tetragonal AuAg<sub>2</sub>Sn (space group P4/mmm), neutral v<sub>Ag</sub>, 32-atom supercell | HSE06 | density of states within about 0.4 eV of the Fermi energy: 0.280 states/eV per atom
Ca2RhAgN (space group P4/mmm) | r²SCAN+D3(BJ)-ATM | density of states within about 0.4 eV of the Fermi energy: 0.356 states/eV per atom
orthorhombic BaCu<sub>2</sub>Al<sub>3</sub> (space group Cmcm) | rev-vdW-DF2 | density of states within about 0.4 eV of the Fermi energy: 0.291 states/eV per atom
Ca2La2Ru (space group P4/mmm) | PBEsol | density of states within about 0.4 eV of the Fermi energy: 0.963 states/eV per atom
monoclinic Ti<sub>3</sub>Bi (space group C2/c), Hf<sub>Ti</sub> (10-fold site), 1 of 24 replaced | r²SCAN+SOC | density of states within about 0.4 eV of the Fermi energy: 0.993 states/eV per atom
hexagonal Ba<sub>5</sub>Sb<sub>3</sub> (space group P6<sub>3</sub>/mcm), neutral Sb<sub>i</sub>, 32-atom supercell | r²SCAN | density of states within about 0.4 eV of the Fermi energy: 0.244 states/eV per atom
tetragonal CaNi<sub>4</sub>AsP<sub>2</sub> (space group P4/mmm) | r²SCAN | density of states within about 0.4 eV of the Fermi energy: 0.616 states/eV per atom
triclinic ZrTiV<sub>2</sub>Si<sub>8</sub> (space group P1), neutral Va<sub>V</sub> (10-fold site), 36-atom supercell | HISS | density of states within about 0.4 eV of the Fermi energy: 0.253 states/eV per atom
tetragonal BaAu<sub>2</sub>GaSi (space group P4/nmm) | LDA | density of states within about 0.4 eV of the Fermi energy: 0.505 states/eV per atom
monoclinic TaW<sub>2</sub>S<sub>5</sub>Se (space group Cm), P<sub>S</sub> (site 3 of 3), 20% P substitution | rVV10 | density of states within about 0.4 eV of the Fermi energy: 0.564 states/eV per atom
4Hb-TaSe2 (space group P63/mmc), Sc substituting for Ta (site 1 of 2), 1 in 16 | rVV10 (remark: doubtful: the cells may differ in a second way, such as a distortion that only some of them made, so their differences needn't come from the stated change) | density of states within about 0.4 eV of the Fermi energy: 0.556 states/eV per atom
triclinic Hf<sub>2</sub>Ta<sub>3</sub>Mo<sub>3</sub>C<sub>8</sub> (space group P1) | HSE06 | density of states within about 0.4 eV of the Fermi energy: 0.214 states/eV per atom